Co3Ge [Pm-3m] was studied in DFT (PBEsol), where its electronic DOS in a window of about ±0.4 eV centered on the Fermi energy equals 1.589 states/eV per atom, its spin polarisation of the electronic states near the Fermi level equals -36.62 %, its largest normal-mode wavenumber at the simulation cell's Brillouin-zone center equals 310.8 cm^-1 and its largest on-site spin moment equals 0.526 μB.